Task: estimate the DFT (PBEsol) result for a (11-20)-oriented surface of rhombohedral Sn2Ge3SeTe4 [R3m, rhombohedral] (6.5 Å film) (remark: doubtful: the cell's symmetry or starting geometry may have kept it from a lower structure).
Answer: specific surface energy 0.44 J m⁻²

Q: What does DFT (PBEsol) give for a (110)-oriented surface of tetragonal YSc2In2N5 [I4/mmm, tetragonal] (4.6 Å film)?
A: The specific surface energy is 0.99 J m⁻².

Task: estimate the DFT (r2SCAN) result for the (100) surface of CsNaPtAs2 [Cmcm] (13.6 Å film).
Answer: specific surface energy 0.36 J m⁻²

Q: What does DFT (r2SCAN) give for a (11-20)-oriented surface of trigonal discandium carbide [P-3m1, trigonal] (11.5 Å film)?
A: The specific surface energy is 1.71 J m⁻².

Q: What does HISS+SOC give for the (11-20) surface of Ga3B2NP4 [R3m] (5.2 Å film) (remark: doubtful: it includes the strain energy of another functional's geometry)?
A: The specific surface energy is 1.03 J m⁻².

Task: estimate the DFT (LDA) result for the (010) surface of Y6BiSe5 [C2/m] (12.3 Å film) (remark: doubtful: it includes the strain energy of another functional's geometry).
Answer: specific surface energy 1.10 J m⁻²

Q: What does DFT (PBEsol) give for a (10-10)-oriented surface of trigonal Zr3C2N [P-3m1, trigonal] (8.5 Å film)?
A: The specific surface energy is 3.90 J m⁻².

Task: estimate the hybrid DFT (HSE06) result for a (11-20)-oriented surface of rhombohedral AgInSeTe [R3m, rhombohedral] (8.9 Å film) (remark: doubtful: it includes the strain energy of another functional's geometry).
Answer: specific surface energy 0.07 J m⁻²

Task: estimate the PET-MAD-S 1.6 (machine-learned potential) result for the (100) surface of RaPo3 [P4/mbm] (4.1 Å film).
Answer: specific surface energy 0.34 J m⁻²

Q: What does EAM (force field) give for a (001)-oriented surface of orthorhombic MoPt2 [Immm, orthorhombic] (8.3 Å film)?
A: The specific surface energy is 2.27 J m⁻².

Task: estimate the hybrid DFT (HSE06) result for a (001)-oriented surface of orthorhombic Ba5Sb4 [Cmce, orthorhombic] (13.5 Å film).
Answer: specific surface energy 0.38 J m⁻²

Q: What does DFT (r2SCAN) give for a (110)-oriented surface of tetragonal ScHfP2 [I41/amd, tetragonal] (7.4 Å film)?
A: The specific surface energy is 1.71 J m⁻².

Task: estimate the rev-vdW-DF2 result for a (100)-oriented surface of orthorhombic CaAg2GeS4 [I222, orthorhombic] (10.2 Å film) (remark: doubtful: it includes the strain energy of another functional's geometry).
Answer: specific surface energy 0.39 J m⁻²

Q: What does PET-OMat-S (machine-learned potential) give for a (010)-oriented surface of monoclinic In3Ga2As4Sb [Cm, monoclinic] (8.5 Å film)?
A: The specific surface energy is 0.44 J m⁻².

Q: What does DFT (PBEsol) give for the (001) surface of NbCoGe [Pnma] (3.5 Å film)?
A: The specific surface energy is 2.53 J m⁻².

Task: estimate the r2SCAN+rVV10 result for a (11-20)-oriented surface of trigonal FeCoNi2 [P-3m1, trigonal] (4.9 Å film) (remark: doubtful: it includes the strain energy of another functional's geometry).
Answer: specific surface energy 2.79 J m⁻²